First-principles data

Within r²SCAN, NaVO3 (Pbcn) is found to have a formation enthalpy of -2.50 eV per atom. In the lab, NaVO3 (monoclinic, C2/c) shows a formation enthalpy of -1147 kJ/mol (298 K).
Within HSE06, orthorhombic CaPbO$_3$ (calcium lead oxide) (Pnma) is found to have a formation enthalpy of -1.73 eV per atom.